{"formula": "TlAuO", "sg": "Cmmm", "xc": "rev-vdW-DF2", "magnetization M [Bohr magnetons per atom]": 0.00}